Relaxed structures from a DFT study of interstitial Na at the Si core of the 90° Shockley partial in SiC (F-43m)

They can include metastable forms and reference structures, such as a clean host or a free molecule. Learned potentials proposed many of the starting structures, and made any amorphous part.

The defect in the dipole's cell (C288NaSi288, charge +3), relaxed in r2SCAN:
577
Lattice="15.0888 -15.1411 0.0158 16.9147 15.1411 -0.0209 0 0 12.3218" pbc="T T T"
C 15.702 -12.927 0.013
Si 17.442 -12.276 0.016
C 12.054 -10.419 0.013
C 17.39 -10.393 0.01
Si 13.833 -9.782 0.011
C 8.444 -7.887 0.02
C 13.824 -7.885 0.006
Si 10.243 -7.258 0.006
C 20.926 -5.375 0.003
Si 22.7 -4.781 0.019
Si 6.597 -4.71 0.02
C 22.753 -2.898 0.02
C 27.843 -2.917 0.006
C 6.514 -2.798 0.025
C 2.604 -0.311 0.032
Si 0.794 0.323 0.004
Si 6.004 0.397 0.01
C 27.267 2.155 0.006
Si 29.04 2.825 -0.004
C 18.153 4.734 -0.004
C 23.548 4.68 0.029
C 12.873 4.774 -0.001
Si 25.351 5.322 0.006
Si 14.637 5.387 -0.003
Si 19.952 5.352 0.003
C 9.338 7.249 -0.007
C 14.636 7.258 0.002
C 19.965 7.251 0.002
Si 11.104 7.861 0.016
Si 16.4 7.888 -0.003
Si 21.754 7.877 0.009
C 11.08 9.718 0.044
C 16.357 9.773 -0.005
C 21.727 9.787 0.001
Si 12.826 10.358 0.003
Si 18.117 10.402 -0.008
C 18.011 12.293 -0.017
Si 14.466 12.907 -0.018
Si 10.994 0.522 0.1
Si 23.545 2.753 0.064
Si 24.523 -2.322 0.168
C 25.057 -0.5 0.605
Si 8.948 0.604 1.088
C 26.589 -0.494 1.317
C 13.05 -12.938 1.55
C 20.024 -10.357 1.533
Si 16.499 -9.767 1.55
C 11.132 -7.893 1.549
C 16.49 -7.882 1.545
C 21.773 -7.874 1.537
Si 12.932 -7.263 1.547
Si 23.544 -7.283 1.547
Si 18.258 -7.243 1.543
C 12.971 -5.357 1.543
C 18.291 -5.364 1.54
Si 9.373 -4.692 1.511
Si 14.779 -4.734 1.54
Si 20.067 -4.747 1.542
C 20.149 -2.865 1.535
C 14.887 -2.838 1.536
C 9.437 -2.743 1.452
Si 21.926 -2.269 1.55
Si 11.376 -2.157 1.51
Si 16.708 -2.203 1.53
C 22.171 -0.38 1.485
C 16.944 -0.316 1.512
Si 13.535 0.335 1.537
Si 18.772 0.314 1.49
Si 30.168 0.311 1.515
C 3.248 2.234 1.538
C 13.658 2.223 1.53
C 18.962 2.201 1.522
C 8.467 2.348 1.464
Si 20.799 2.804 1.53
Si 4.959 2.924 1.52
Si 15.439 2.856 1.532
Si 10.225 2.982 1.515
C 15.497 4.738 1.537
C 20.846 4.708 1.541
C 26.244 4.663 1.541
C 10.226 4.813 1.533
Si 6.687 5.42 1.508
Si 11.999 5.398 1.537
Si 17.278 5.368 1.537
C 17.285 7.255 1.539
Si 13.75 7.88 1.543
Si 19.063 7.878 1.541
C 13.712 9.752 1.547
C 19.023 9.771 1.538
Si 15.459 10.396 1.536
Si 20.793 10.389 1.54
C 15.366 12.28 1.525
Si 17.098 12.929 1.527
C 16.889 14.821 1.525
Si 14.806 -12.295 1.554
C 14.736 -10.407 1.551
Si 11.13 -9.814 1.554
Si 7.545 -7.246 1.562
C 23.541 -5.441 1.556
C 7.551 -5.302 1.554
Si 25.291 -4.834 1.622
C 3.738 -2.855 1.558
Si 26.963 -2.329 1.554
Si 5.456 -2.249 1.569
C 5.264 -0.261 1.622
C 11.79 -0.3 1.559
Si 3.436 0.352 1.568
Si 26.267 2.722 1.553
Si 22.655 5.322 1.568
C 22.667 7.249 1.551
C 11.99 7.251 1.552
C 25.262 -2.994 1.713
C 24.384 2.106 1.655
Na 7.316 -0.933 1.853
Si 23.92 0.232 1.867
C 9.171 -0.277 2.905
C 29.277 -0.338 3.014
Si 21.344 0.27 3.015
Si 27.398 0.263 2.964
C 11.028 2.245 3.048
Si 7.572 2.973 3.008
C 7.577 4.812 3.04
C 15.711 -12.926 3.095
Si 17.45 -12.278 3.097
C 12.05 -10.426 3.091
C 17.392 -10.398 3.091
Si 13.831 -9.786 3.09
Si 19.139 -9.746 3.082
C 8.443 -7.889 3.1
C 13.824 -7.889 3.086
C 19.129 -7.88 3.082
Si 10.24 -7.251 3.086
Si 15.607 -7.256 3.084
Si 20.892 -7.264 3.079
C 15.647 -5.365 3.081
C 20.902 -5.411 3.082
C 10.265 -5.314 3.075
Si 22.669 -4.84 3.089
Si 6.644 -4.666 3.103
Si 12.093 -4.723 3.081
Si 17.434 -4.732 3.079
C 22.675 -3.017 3.086
C 27.846 -2.904 3.102
C 12.185 -2.815 3.083
C 17.537 -2.844 3.074
C 6.608 -2.719 3.111
Si 2.836 -2.203 3.111
Si 8.783 -2.191 3.11
Si 14.05 -2.199 3.078
Si 19.331 -2.22 3.072
C 2.626 -0.308 3.108
C 14.324 -0.312 3.086
C 19.547 -0.333 3.051
Si 0.81 0.325 3.083
Si 16.133 0.328 3.071
Si 10.921 0.364 3.052
C 16.289 2.213 3.071
C 21.659 2.157 3.094
C 27.242 2.161 3.066
C 5.814 2.38 3.076
Si 18.096 2.844 3.068
Si 29.029 2.815 3.063
Si 12.807 2.869 3.06
C 12.849 4.74 3.076
C 18.159 4.735 3.075
C 23.546 4.679 3.129
Si 25.352 5.318 3.088
Si 9.34 5.416 3.066
Si 14.625 5.37 3.075
Si 19.958 5.354 3.081
C 14.627 7.246 3.082
C 9.337 7.258 3.079
C 19.974 7.259 3.08
Si 11.107 7.855 3.097
Si 16.395 7.882 3.079
Si 21.767 7.891 3.087
C 11.089 9.701 3.127
C 16.355 9.768 3.077
C 21.754 9.817 3.079
Si 12.825 10.36 3.093
Si 18.114 10.4 3.078
C 18.011 12.292 3.073
Si 14.46 12.916 3.058
Si 23.534 2.754 3.185
Si 24.357 -2.346 3.265
Si 5.936 0.558 3.259
C 23.844 -0.513 3.729
Si 8.143 0.532 4.23
C 22.305 -0.501 4.402
C 26.733 -0.382 4.548
C 8.427 2.331 4.542
C 13.036 -12.941 4.625
Si 14.8 -12.3 4.632
C 14.732 -10.41 4.631
C 20.025 -10.346 4.635
Si 11.149 -9.791 4.632
Si 16.497 -9.77 4.629
C 11.142 -7.88 4.627
C 16.487 -7.885 4.626
C 21.776 -7.874 4.62
Si 12.937 -7.258 4.626
Si 23.545 -7.275 4.635
Si 7.546 -7.248 4.643
Si 18.255 -7.248 4.622
C 12.975 -5.356 4.621
C 18.287 -5.372 4.62
C 23.543 -5.426 4.642
C 7.559 -5.307 4.641
Si 20.061 -4.761 4.62
Si 9.384 -4.717 4.64
Si 14.782 -4.735 4.621
C 20.136 -2.89 4.616
C 3.808 -2.827 4.633
C 14.891 -2.841 4.619
Si 21.909 -2.326 4.608
Si 26.957 -2.272 4.632
Si 5.58 -2.166 4.643
Si 11.361 -2.193 4.649
Si 16.71 -2.204 4.616
C 11.636 -0.297 4.631
C 16.941 -0.317 4.615
Si 13.514 0.348 4.613
Si 18.751 0.318 4.599
Si 30.144 0.308 4.574
C 3.254 2.234 4.629
C 13.636 2.223 4.611
C 18.95 2.206 4.613
Si 20.78 2.819 4.619
Si 26.338 2.802 4.638
Si 4.959 2.944 4.626
Si 10.18 2.917 4.562
Si 15.437 2.856 4.609
C 15.491 4.736 4.616
C 20.84 4.72 4.626
C 26.279 4.707 4.624
C 10.212 4.767 4.601
Si 6.693 5.417 4.592
Si 11.982 5.378 4.613
Si 17.279 5.368 4.616
C 11.984 7.235 4.633
C 17.288 7.256 4.619
C 22.665 7.257 4.633
Si 13.746 7.869 4.623
Si 19.069 7.884 4.62
C 13.713 9.74 4.626
C 19.036 9.781 4.616
Si 15.457 10.395 4.616
Si 20.812 10.416 4.618
C 15.363 12.284 4.606
Si 17.098 12.929 4.61
C 16.885 14.822 4.592
Si 25.3 -4.823 4.681
C 25.276 -2.974 4.738
C 9.48 -2.778 4.684
C 5.196 -0.281 4.726
Si 3.408 0.346 4.67
C 24.556 2.14 4.741
Si 22.648 5.335 4.65
Si 24.987 0.257 4.953
C 8.064 -0.268 6.016
Si 21.519 0.26 6.045
Si 8.378 -2.172 6.134
Si 19.343 -2.219 6.149
C 19.636 -0.337 6.098
C 29.358 -0.342 6.129
Si 16.11 0.327 6.149
Si 27.563 0.261 6.083
Si 11.106 0.505 6.147
C 21.691 2.158 6.136
C 11.014 2.302 6.137
Si 12.827 2.9 6.146
Si 7.577 2.958 6.093
C 7.576 4.796 6.13
Si 9.341 5.395 6.141
Si 14.464 12.906 6.145
C 15.707 -12.926 6.174
Si 17.447 -12.275 6.178
C 12.054 -10.419 6.174
C 17.392 -10.393 6.171
Si 13.833 -9.782 6.173
Si 19.137 -9.726 6.166
C 8.445 -7.889 6.183
C 13.824 -7.886 6.169
C 19.134 -7.861 6.163
Si 10.246 -7.265 6.173
Si 15.607 -7.256 6.166
Si 20.903 -7.244 6.16
C 15.647 -5.364 6.163
C 20.926 -5.377 6.163
C 10.282 -5.349 6.167
Si 22.7 -4.781 6.18
Si 6.612 -4.699 6.178
Si 12.102 -4.738 6.166
Si 17.436 -4.732 6.161
C 22.753 -2.899 6.181
C 27.842 -2.919 6.168
C 6.561 -2.779 6.175
C 12.214 -2.832 6.17
C 17.542 -2.844 6.156
Si 2.868 -2.197 6.181
Si 14.054 -2.21 6.163
C 2.615 -0.307 6.204
C 14.289 -0.316 6.158
Si 0.798 0.324 6.17
Si 6.027 0.422 6.204
C 16.275 2.213 6.153
C 27.266 2.155 6.168
C 5.868 2.282 6.154
Si 18.087 2.846 6.151
Si 23.545 2.753 6.226
Si 29.04 2.825 6.157
C 18.153 4.735 6.158
C 23.549 4.68 6.191
C 12.847 4.752 6.157
Si 25.351 5.321 6.168
Si 14.627 5.376 6.157
Si 19.953 5.355 6.164
C 9.338 7.24 6.155
C 14.629 7.249 6.163
C 19.969 7.257 6.163
Si 11.102 7.855 6.176
Si 16.398 7.886 6.159
Si 21.759 7.886 6.17
C 11.079 9.713 6.205
C 16.36 9.772 6.157
C 21.74 9.8 6.16
Si 12.825 10.355 6.165
Si 18.124 10.407 6.156
C 18.03 12.298 6.151
Si 24.523 -2.323 6.329
C 25.056 -0.501 6.766
C 26.588 -0.495 7.477
C 9.417 -2.762 7.638
C 22.173 -0.381 7.647
Si 8.51 0.531 7.582
C 13.051 -12.938 7.71
Si 14.807 -12.295 7.714
C 14.737 -10.407 7.712
C 20.026 -10.354 7.695
Si 11.131 -9.816 7.716
Si 16.499 -9.768 7.711
C 11.134 -7.897 7.714
C 16.49 -7.883 7.706
C 21.774 -7.875 7.696
Si 12.932 -7.266 7.711
Si 23.544 -7.286 7.707
Si 7.544 -7.246 7.724
Si 18.258 -7.244 7.704
C 12.972 -5.359 7.71
C 18.292 -5.365 7.701
C 23.541 -5.444 7.716
C 7.552 -5.303 7.716
Si 9.37 -4.699 7.685
Si 14.78 -4.737 7.705
Si 20.068 -4.748 7.703
C 20.151 -2.867 7.696
C 3.837 -2.805 7.721
C 14.888 -2.841 7.704
Si 21.927 -2.269 7.711
Si 26.962 -2.33 7.715
Si 11.314 -2.193 7.677
Si 16.708 -2.207 7.696
Si 5.62 -2.147 7.736
C 11.612 -0.291 7.689
C 16.937 -0.319 7.679
Si 18.77 0.313 7.654
Si 30.167 0.31 7.674
Si 3.461 0.358 7.73
Si 13.493 0.353 7.69
C 3.259 2.237 7.7
C 13.628 2.225 7.689
C 18.96 2.2 7.684
C 8.414 2.325 7.655
Si 26.267 2.721 7.714
Si 20.799 2.804 7.691
Si 4.965 2.932 7.693
Si 10.193 2.933 7.703
Si 15.431 2.858 7.692
C 15.489 4.737 7.697
C 20.846 4.71 7.702
C 26.244 4.662 7.702
C 10.206 4.772 7.691
Si 22.654 5.323 7.729
Si 6.688 5.42 7.67
Si 11.983 5.379 7.703
Si 17.277 5.371 7.697
C 11.982 7.235 7.713
C 17.289 7.26 7.7
C 22.667 7.251 7.712
Si 13.745 7.872 7.705
Si 19.072 7.891 7.701
C 13.71 9.746 7.707
C 19.044 9.791 7.698
Si 15.459 10.393 7.697
Si 20.823 10.43 7.7
C 15.368 12.278 7.686
Si 17.103 12.929 7.687
C 16.885 14.82 7.683
Si 25.29 -4.835 7.783
C 5.362 -0.248 7.779
C 24.384 2.106 7.817
C 25.261 -2.995 7.874
Si 23.921 0.231 8.029
C 9.088 -0.293 9.123
Si 27.397 0.262 9.124
Si 19.139 -9.746 9.246
C 13.825 -7.891 9.249
C 19.129 -7.881 9.243
Si 15.608 -7.258 9.246
Si 20.891 -7.263 9.239
C 15.649 -5.367 9.243
C 20.903 -5.411 9.242
C 10.263 -5.319 9.239
Si 22.669 -4.841 9.249
Si 12.086 -4.719 9.245
Si 17.436 -4.734 9.241
C 22.676 -3.017 9.247
C 12.162 -2.804 9.241
C 17.54 -2.847 9.235
Si 14.028 -2.204 9.238
Si 19.332 -2.222 9.233
Si 8.589 -2.146 9.202
C 14.255 -0.313 9.238
C 19.548 -0.334 9.211
C 29.275 -0.338 9.173
Si 0.812 0.325 9.234
Si 16.104 0.329 9.225
Si 21.344 0.269 9.176
C 11.009 2.238 9.224
C 16.279 2.212 9.227
C 27.242 2.161 9.226
C 5.812 2.37 9.243
Si 18.091 2.843 9.227
Si 29.029 2.814 9.224
Si 12.794 2.867 9.238
Si 7.553 2.993 9.218
C 12.842 4.736 9.239
C 18.157 4.735 9.234
C 7.573 4.822 9.209
Si 25.351 5.318 9.25
Si 9.339 5.41 9.234
Si 14.62 5.368 9.239
Si 19.958 5.356 9.241
C 14.627 7.244 9.243
C 9.337 7.254 9.237
C 19.976 7.264 9.241
Si 16.396 7.884 9.24
Si 21.77 7.898 9.248
C 16.359 9.77 9.237
C 21.763 9.83 9.241
Si 18.122 10.406 9.235
C 18.027 12.297 9.227
Si 14.459 12.915 9.216
C 15.712 -12.926 9.253
Si 17.452 -12.278 9.26
C 12.051 -10.428 9.253
C 17.392 -10.398 9.251
Si 13.831 -9.787 9.251
C 8.442 -7.889 9.261
Si 10.239 -7.252 9.25
Si 6.65 -4.656 9.262
C 27.845 -2.905 9.261
C 6.651 -2.669 9.265
Si 2.863 -2.198 9.252
C 2.627 -0.305 9.251
Si 10.851 0.369 9.259
C 21.658 2.157 9.254
Si 23.534 2.753 9.346
C 23.545 4.679 9.29
Si 11.106 7.852 9.26
C 11.089 9.699 9.287
Si 12.824 10.359 9.253
Si 24.357 -2.346 9.426
Si 5.991 0.53 9.383
C 23.845 -0.513 9.89
Si 8.096 0.535 10.452
C 22.306 -0.501 10.562
C 26.733 -0.382 10.709
Si 30.145 0.308 10.732
C 8.436 2.336 10.722
C 16.885 14.823 10.746
C 13.036 -12.941 10.785
Si 14.8 -12.3 10.791
C 14.732 -10.411 10.792
C 20.023 -10.351 10.796
Si 11.149 -9.791 10.793
Si 16.497 -9.77 10.791
C 11.142 -7.881 10.788
C 16.488 -7.886 10.787
C 21.774 -7.869 10.782
Si 12.937 -7.257 10.786
Si 23.545 -7.274 10.795
Si 7.543 -7.247 10.802
Si 18.256 -7.248 10.783
C 12.974 -5.354 10.779
C 18.288 -5.372 10.782
C 23.544 -5.425 10.801
C 7.55 -5.304 10.802
Si 20.062 -4.761 10.781
Si 25.3 -4.822 10.841
Si 9.37 -4.698 10.788
Si 14.78 -4.734 10.779
C 20.137 -2.89 10.777
C 3.804 -2.83 10.791
C 9.419 -2.756 10.777
C 14.887 -2.84 10.771
Si 21.909 -2.326 10.769
Si 26.958 -2.272 10.792
Si 5.566 -2.15 10.795
Si 11.315 -2.166 10.803
Si 16.705 -2.205 10.771
C 5.164 -0.278 10.841
C 11.588 -0.274 10.826
C 16.928 -0.317 10.762
Si 3.402 0.344 10.811
Si 13.452 0.346 10.792
Si 18.744 0.318 10.752
C 3.247 2.234 10.79
C 13.641 2.223 10.77
C 18.947 2.206 10.77
Si 20.778 2.818 10.778
Si 26.338 2.802 10.799
Si 4.957 2.933 10.792
Si 10.198 2.924 10.764
Si 15.433 2.853 10.77
C 15.493 4.736 10.776
C 20.838 4.719 10.786
C 26.279 4.707 10.785
C 10.214 4.776 10.766
Si 22.647 5.334 10.81
Si 6.687 5.424 10.762
Si 11.987 5.382 10.784
Si 17.278 5.367 10.776
C 11.985 7.239 10.795
C 17.288 7.256 10.779
C 22.663 7.256 10.793
Si 13.748 7.872 10.785
Si 19.069 7.883 10.781
C 13.714 9.742 10.786
C 19.035 9.78 10.776
Si 15.458 10.396 10.775
Si 20.809 10.416 10.779
C 15.363 12.285 10.761
Si 17.097 12.93 10.76
C 25.277 -2.974 10.898
C 24.557 2.14 10.901
Si 24.988 0.257 11.114
C 7.849 -0.262 12.131
Si 8.35 -2.177 12.215
Si 21.517 0.261 12.203
Si 27.565 0.262 12.243
Si 19.136 -9.729 12.327
C 19.134 -7.862 12.325
Si 15.607 -7.255 12.326
Si 20.902 -7.242 12.322
C 15.646 -5.363 12.322
C 10.277 -5.338 12.315
Si 12.098 -4.728 12.319
Si 17.435 -4.731 12.32
C 12.208 -2.829 12.308
C 17.54 -2.842 12.313
Si 2.836 -2.201 12.323
Si 14.051 -2.2 12.311
Si 19.341 -2.218 12.307
C 14.305 -0.314 12.303
C 19.632 -0.336 12.254
C 29.361 -0.341 12.29
Si 16.107 0.328 12.299
C 16.281 2.213 12.31
C 21.69 2.158 12.295
C 5.867 2.274 12.316
C 11.094 2.366 12.303
Si 18.087 2.845 12.31
Si 12.847 2.918 12.312
Si 7.579 2.962 12.271
C 7.574 4.804 12.29
Si 9.342 5.405 12.305
